Calculated properties

Ta12O11 in I4/mmm, plane: (0 0 1), along: 1 0 0
functional: r²SCAN
ideal shear strength on the (001) plane along the a axis: 30.8 GPa
critical shear strain γ_c at peak stress: 26 %

Mg2Hf3Ta2N8H2 in R-3m, plane: (0 0 1), along: 1 0 0
functional: r²SCAN
ideal shear strength on the (001) plane along the a axis: 0.9 GPa
critical shear strain γ_c at peak stress: 2 %

HfTi₂CdC₂ (hafnium titanium cadmium carbide) in P6₃/mmc, plane: (0 0 1), along: 1 0 0
functional: r²SCAN
ideal shear strength on the (001) plane along the a axis: 2.8 GPa
critical shear strain γ_c at peak stress: 6 %

Zr3Cd2B4 in R-3m, plane: (0 0 1), along: 1 0 0
functional: r²SCAN
ideal shear strength on the (001) plane along the a axis: 2.4 GPa
critical shear strain γ_c at peak stress: 5 %

Sc₂MnB₂ (scandium manganese boride) in P4/mbm, plane: (0 0 1), along: 1 0 0
functional: r²SCAN
ideal shear strength on the (001) plane along the a axis: 19.5 GPa
critical shear strain γ_c at peak stress: 20 %

corundum-type cobaltic oxide, plane: (0 0 1), along: 1 0 0
functional: r²SCAN
ideal shear strength on the (001) plane along the a axis: 34.4 GPa
critical shear strain γ_c at peak stress: 22 %

Co₃B₂ (cobalt boride) in P4/mbm, plane: (0 0 1), along: 1 0 0
functional: r²SCAN
ideal shear strength on the (001) plane along the a axis: 25.0 GPa
critical shear strain γ_c at peak stress: 15 %

Zr₃B₂ (zirconium boride) in P4/mbm, plane: (0 0 1), along: 1 0 0
functional: r²SCAN
ideal shear strength on the (001) plane along the a axis: 14.4 GPa
critical shear strain γ_c at peak stress: 25 %

Nb₂B (niobium boride) in I4/mcm, plane: (0 0 1), along: 1 0 0
functional: r²SCAN
ideal shear strength on the (001) plane along the a axis: 27.2 GPa
critical shear strain γ_c at peak stress: 30 %

Ta₄O₅ (tantalum oxide) in P4₂/nmc, plane: (0 0 1), along: 1 0 0
functional: r²SCAN
ideal shear strength on the (001) plane along the a axis: 21.0 GPa
critical shear strain γ_c at peak stress: 18 %

ScHf2B2 in P4/mbm, plane: (0 0 1), along: 1 0 0
functional: r²SCAN
ideal shear strength on the (001) plane along the a axis: 17.6 GPa
critical shear strain γ_c at peak stress: 20 %

Ti4PbSiC2 in P-6m2, plane: (0 0 1), along: 1 0 0
functional: r²SCAN
ideal shear strength on the (001) plane along the a axis: 6.7 GPa
critical shear strain γ_c at peak stress: 9 %